RPBE at r2SCAN's lattice gives the carbon–sodium complex (C_O–Na_i) in alpha-quartz SiO2 (charge -1, C1 symmetry, atom: the defect's C, with 3 Si as neighbours) a highest local vibrational mode (LVM) frequency with only this atom allowed to move of 1029 cm^-1.